Sc$_{4}$ZrP$_{5}$ (P6$_{3}$/mmc, No. 194), pair: Sc Zr; PET-MAD, in a cluster expansion on structures that the potential relaxed and DFT didn't (remark: or higher); temperature at which the structure becomes fully disordered in a cluster expansion trained on machine-learning potential energies: 4000 K